r2SCAN+rVV10 gives SrInSe2 (P4/mmm) an energy of formation of -1.42 eV/atom.

r2SCAN gives MgPaPuO6 (P-31c) an energy of formation of -3.28 eV/atom.